a-GaZnO (Ga:Zn = 1:2), Zn atom (bonded to 4 O; 2.57 Å from the defect) at an O vacancy holding two H (charge +2; as one H on metal and a hydroxyl; the missing O was bonded to 2 Ga and 1 Zn; nearest metals Ga at 1.8 Å, Ga at 1.9 Å, Zn at 2.3 Å, Zn at 2.7 Å and Zn at 3.6 Å) by LAK on r2SCAN geometries (remark: such values missed their lab check; a learned potential made the glass) => quadrupole coupling C_Q of ⁶⁷Zn -5.8 MHz
Cu(CF3C(O)CC(CF3)O) adsorbed on Al-terminated θ-CuAl2(001) by RPBE//rev-vdW-DF2 (remark: the same calculation in rev-vdW-DF2 missed its lab check) => formation energy (against Cu(s), H2O(g), CH4(g), HF(g) and H2(g)) 10.74 eV
tetragonal P42/nmc ZrO₂ with Ce substituting 12.5% of the cations, on a (111) polar-phase template at +2% epitaxial strain, in its own energetically favored orientation, one Zr₂₈Ce₄O₆₄ quasirandom configuration by r2SCAN+rVV10 (remark: the tetragonal cell is distorted, and is tetragonal only on average) => mean Born effective charge of Ce 5.46 e, mean Born effective charge of Zr 5.45 e, mean Born effective charge of O -2.72 e
CH₃CH₂CH₂ adsorbate on the Al/Rh-terminated RhAl(110) facet by rev-vdW-DF2 => shortest bond from adsorbate C to surface Rh 2.21 Å, C-C bond length within the adsorbate 1.52 Å